r2SCAN+rVV10 gives the reaction Te-O + NH3 → Te-NH2 + H-O of one molecule with one Te-O bond in glassy TeO2 (at a single typical bond 2.03 Å long, where the attacked tellurium has 4 Te–O bonds and the leaving oxygen has 2 O–Te bonds 123° apart, ahead of the molecule's arrival) (remark: a learned potential made the glass) an atoms-in-molecules (AIM) charge on the Te undergoing attack of 2.42 e and a Bader charge on the leaving O atom of -1.17 e.